First-principles data

BaMgCdBiSb in P3m1, No. 156 was studied in r2SCAN, where its magnetic moment per atom equals 0.00 μ_B/atom.
Within r2SCAN, Ba3TeO6 in P-1, No. 2 is found to have a magnetic moment per atom of 0.00 μ_B/atom.
Within r2SCAN, ZrTi4Sn3O16 in Pc, No. 7 is found to have a magnetic moment per atom of 0.00 μ_B/atom.
Ba6Sn2NBr in P21/c was studied in HSEsol, where its magnetic moment per atom equals 0.00 μ_B/atom.
TiNb2 in P-3m1, No. 164 was studied in r2SCAN, where its magnetic moment per atom equals 0.00 μ_B/atom.
ThGeC6 in P63mc was studied in PBEsol, where its magnetic moment per atom equals 0.00 μ_B/atom.
Within r2SCAN, TbReCo in Cmcm, No. 63 (remark: 4f moments left out; the magnetic order is undecided) is found to have a magnetic moment per atom of 0.03 μ_B/atom.
KGeB3 in R-3m, No. 166 was studied in r2SCAN, where its magnetic moment per atom equals 0.00 μ_B/atom.
Within r2SCAN, V2P2O7 in C2/c is found to have a magnetic moment per atom of 0.00 μ_B/atom.
Ca2LaInTe4 in I4/mmm, No. 139 was studied in r2SCAN, where its magnetic moment per atom equals 0.00 μ_B/atom.
MgBe3Te4 in C2, No. 5 was studied in r²SCAN+rVV10, where its magnetic moment per atom equals 0.00 μ_B/atom.
Lu2ZnS4 in P3m1, No. 156 was studied in r²SCAN+rVV10, where its magnetic moment per atom equals 0.00 μ_B/atom.
Within PBE0, SrTiSiO5 in C2/c, No. 15 is found to have a magnetic moment per atom of 0.00 μ_B/atom.
Within r²SCAN+U, Nb3V5O20 in P1, No. 1 is found to have a magnetic moment per atom of 0.00 μ_B/atom.
ScTi4ZnB4N in Pmmm was studied in r2SCAN, where its magnetic moment per atom equals 0.00 μ_B/atom.
Ba2Sr3P3H in C2/m, No. 12 was studied in r2SCAN, where its magnetic moment per atom equals 0.00 μ_B/atom.
Within HSEsol, BaAl4Se7 in Pc, No. 7 is found to have a magnetic moment per atom of 0.00 μ_B/atom.
ScMg2AlB8 in P6/mmm, No. 191 was studied in r2SCAN, where its magnetic moment per atom equals 0.00 μ_B/atom.
Within r2SCAN, Li2MgTa2Nb2O8 in Pm is found to have a magnetic moment per atom of 0.00 μ_B/atom.
Gd2CuTiO6 in P2_1/m, No. 11 was studied in r2SCAN, where its magnetic moment per atom equals 0.00 μ_B/atom.
Within r2SCAN, TiVH3 in R3m, No. 160 is found to have a magnetic moment per atom of 0.00 μ_B/atom.
Within r2SCAN, ScHfAl in P6_3/mmc, No. 194 is found to have a magnetic moment per atom of 0.45 μ_B/atom.
Bi2GaO5 in C2/c, No. 15 was studied in r2SCAN, where its magnetic moment per atom equals 0.00 μ_B/atom.
Within HSE06, SnGe4Si3 in I-42m, No. 121 is found to have a magnetic moment per atom of 0.00 μ_B/atom.